[HSE06+SOC] tetragonal In2GeTe (space group #122), electrons: Seebeck coefficient at 300 K and a carrier concentration of 1e+18 cm⁻³ = -99 μV/K, Seebeck coefficient at 300 K and a carrier concentration of 1e+19 cm⁻³ = -34 μV/K
[HSE06+SOC] tetragonal barium hafnium titanium oxide (Ba4HfTi3O12) (space group #107), electrons: Seebeck coefficient at 300 K and a carrier concentration of 1e+18 cm⁻³ = -505 μV/K, Seebeck coefficient at 300 K and a carrier concentration of 1e+19 cm⁻³ = -310 μV/K, Seebeck coefficient at 300 K and a carrier concentration of 1e+20 cm⁻³ = -137 μV/K, Seebeck coefficient at 300 K and a carrier concentration of 1e+21 cm⁻³ = -58 μV/K